DFT results

* Hf2Zr4Ni5Ru (I4mm, tetragonal): r²SCAN (remark: doubtful: the cell and its end members may not have kept one structure) formation energy referenced to the P4/mmm phases of HfZr2Ru3 and HfZr2Ni3 13.11 meV atom⁻¹